{"formula": "O vacancy near the interface of amorphous HfO2 on monolayer WS2", "case": "4.3 Å into the amorphous HfO2 from interface 2, at a site bonded to 4 Hf", "xc": "HSE06+D3(BJ)", "remark": "one site in one model; one charge is only metastable; includes a wider rearrangement of the stack; not converged with the cell's size; a lower structure may be missing; this method missed its lab check", "transition level above valence band of monolayer WS2 (+2/+1) [eV]": 3.01, "transition level below conduction band of monolayer WS2 (+2/+1) [eV]": -0.94, "transition level above valence band of amorphous HfO2 (+2/+1) [eV]": 4.33, "transition level below conduction band of amorphous HfO2 (+2/+1) [eV]": 1.23, "transition level above valence band of monolayer WS2 (+2/0) [eV]": 2.79, "transition level below conduction band of monolayer WS2 (+2/0) [eV]": -0.72}